First-principles data

C4H12Br4CuN2 (C2/c), at 12 GPa by PBEsol+DMFT => largest lasting moment of a d shell in the paramagnet 0.075 μB, largest instantaneous moment of a d shell 0.353 μB, mass enhancement of the quasiparticles 1.024